DFT results

compound & symmetry & theory & result & measured \\
\hline
triclinic K$_2$LiAgTiS$_4$ & P1 & mBEEF & onset of strong absorption (10 per μm) 2.660 eV; reflectance at 589 nm 17.78 %; refractive index at 589 nm 2.423; extinction coefficient at 589 nm 0.266; refractive index at 193 nm 1.791; extinction coefficient at 193 nm 1.201 & - \\
rhombohedral TlLaIn$_2$Cl$_6$ & R3 & hybrid DFT (HSE06) & onset of strong absorption (10 per μm) 4.661 eV; reflectance at 589 nm 11.03 %; refractive index at 589 nm 1.994; extinction coefficient at 589 nm 0.000; refractive index at 193 nm 2.576; extinction coefficient at 193 nm 0.803 & - \\
HgS & Pmn21 & DFT (r2SCAN) & onset of strong absorption (10 per μm) 1.990 eV; reflectance at 589 nm 32.37 %; refractive index at 589 nm 3.534; refractive index at 193 nm 1.764; extinction coefficient at 193 nm 1.588 & HgS (cinnabar): refractive index = 2.905 (at 589 nm, birefringent crystal) \\
orthorhombic Na$_3$AsS$_4$ & Pmn2$_1$ & DFT (r2SCAN) & onset of strong absorption (10 per μm) 3.347 eV; reflectance at 589 nm 12.10 %; refractive index at 589 nm 2.067; extinction coefficient at 589 nm 0.000; extinction coefficient at 193 nm 0.801 & - \\
orthorhombic LiGaSeS & I2$_1$2$_1$2$_1$ & mBJ & onset of strong absorption (10 per μm) 4.271 eV; reflectance at 589 nm 14.63 %; refractive index at 589 nm 2.239; extinction coefficient at 589 nm 0.000; refractive index at 193 nm 2.607; extinction coefficient at 193 nm 1.387 & - \\
orthorhombic CsHg$_2$TlTe$_4$ & I222 & DFT-PBEsol & onset of strong absorption (10 per μm) 1.456 eV; reflectance at 589 nm 37.91 %; refractive index at 589 nm 3.775; refractive index at 193 nm 1.298; extinction coefficient at 193 nm 1.686 & - \\
ZnCdSn2O6 & R32 & DFT (r2SCAN) & onset of strong absorption (10 per μm) 3.483 eV; reflectance at 589 nm 14.37 %; refractive index at 589 nm 2.220; extinction coefficient at 589 nm 0.037; refractive index at 193 nm 2.301; extinction coefficient at 193 nm 0.601 & - \\
tetragonal KRbCa$_2$As$_2$ & P4mm & r2SCAN-L & onset of strong absorption (10 per μm) 2.381 eV; reflectance at 589 nm 26.05 %; refractive index at 589 nm 3.067; extinction coefficient at 589 nm 0.219; refractive index at 193 nm 1.040; extinction coefficient at 193 nm 1.062 & - \\
orthorhombic Sn$_2$ZnO$_3$ & Pmn2$_1$ & AK13 & onset of strong absorption (10 per μm) 2.582 eV; reflectance at 589 nm 17.82 %; refractive index at 589 nm 2.461; extinction coefficient at 589 nm 0.000; refractive index at 193 nm 1.721; extinction coefficient at 193 nm 0.891 & - \\
KNaCdSnS4 & C2 & hybrid DFT (HSE06) & onset of strong absorption (10 per μm) 3.913 eV; reflectance at 589 nm 14.07 %; refractive index at 589 nm 2.200; extinction coefficient at 589 nm 0.000; refractive index at 193 nm 2.502; extinction coefficient at 193 nm 1.552 & - \\
tetragonal CsRbCuAuCl$_6$ & I$\bar{4}$m2 & DFT (r2SCAN) & onset of strong absorption (10 per μm) 0.520 eV; refractive index at 589 nm 1.033; refractive index at 193 nm 1.758; extinction coefficient at 193 nm 0.184 & - \\
monoclinic SiSTe & P2$_1$/c & DFT (LDA) & onset of strong absorption (10 per μm) 2.160 eV; reflectance at 589 nm 31.68 %; refractive index at 589 nm 3.525; extinction coefficient at 589 nm 0.407; refractive index at 193 nm 1.942; extinction coefficient at 193 nm 1.943 & - \\
monoclinic CuCl$_4$ & C2/m & rev-vdW-DF2 & onset of strong absorption (10 per μm) 2.157 eV; reflectance at 589 nm 15.27 %; refractive index at 589 nm 2.193; extinction coefficient at 589 nm 0.398; refractive index at 193 nm 2.368; extinction coefficient at 193 nm 0.272 & - \\
PbZrO3 & R-3c & hybrid DFT (HSE06) & onset of strong absorption (10 per μm) 4.327 eV; reflectance at 589 nm 16.13 %; refractive index at 589 nm 2.342; extinction coefficient at 589 nm 0.000; refractive index at 193 nm 2.883; extinction coefficient at 193 nm 1.520 & PbZrO3 (Pbam): refractive index = 2.18 (at 589 nm, middle principal value) \\
monoclinic BaIn$_2$O$_4$ & P2$_1$/m & DSH & onset of strong absorption (10 per μm) 5.707 eV; reflectance at 589 nm 8.809 %; refractive index at 589 nm 1.844; extinction coefficient at 589 nm 0.000; refractive index at 193 nm 2.205; extinction coefficient at 193 nm 0.300 & - \\
Cu2ZnGa2Se4S & Cm & DFT (r2SCAN) & onset of strong absorption (10 per μm) 2.089 eV; reflectance at 589 nm 28.20 %; refractive index at 589 nm 3.184; extinction coefficient at 589 nm 0.482; refractive index at 193 nm 2.247; extinction coefficient at 193 nm 2.115 & - \\